Computed values

[r2SCAN+rVV10 with HSE06 band edges] 1L-W0.5Mo0.5S2/1L-PtSeS: electron barrier from the lower sheet into the upper = 0.594 eV
[r2SCAN+rVV10 with HSE06 band edges] RbH(100) on top of LaCuO2(01-12): valence offset (film less substrate) = 0.13 eV, conduction offset (film less substrate) = 0.21 eV
[r2SCAN with HSE06 band edges] ZrW2 on AlGaN2(000-1) (remark: this method failed its lab check): electron barrier = -0.12 eV, hole barrier = 4.30 eV
[r²SCAN] Zr3Au on a ZnO(10-10) substrate: interface energy = -3.91 J/m²
[r2SCAN+rVV10] I-4 Ni3P(110) on Fm-3m CoSi2(110): work of separation = 3.09 J/m², shortest distance across = 2.16 Å, contact potential = -0.14 eV
[HSE06] interstitial H at the CoSi2(001)/Si(001) interface with half a monolayer of Co, 1.69×10¹⁴/cm² (remark: the contact is strongly strained; an idealized interface; the same calculation in r2SCAN failed its lab check): segregation energy (from the interior of Si) = -2.09 eV, segregation energy (from the interior of CoSi2) = -0.95 eV, partition energy (inside CoSi2 less inside Si) = -1.13 eV
[r2SCAN+rVV10] LiGa(110) deposited on Ca2Si(011): shortest distance across = 2.44 Å, interface dipole = 1.21 eV
[r2SCAN+rVV10] PrH2(111) deposited on fcc Co(111): work of separation = 2.41 J/m², shortest distance across = 1.71 Å, contact potential = -2.13 eV
[r2SCAN+rVV10] P63/mmc Cd(0001) on P63/mmc PdTe(10-10): work of separation = 1.01 J/m², shortest distance across = 2.68 Å, contact potential = -1.05 eV
[r²SCAN] Mg3La on 6H-SiC(000-1): interface energy = 1.06 J/m²
[r2SCAN with HSE06 band edges] Zr5Pb3 on a β-Ga2O3(100) substrate (remark: this method failed its lab check): electron barrier = 0.23 eV, hole barrier = 3.95 eV
[r2SCAN+rVV10] TbZn(110) deposited on ZnSnAs2(110): shortest distance across = 2.50 Å, interface dipole = -1.07 eV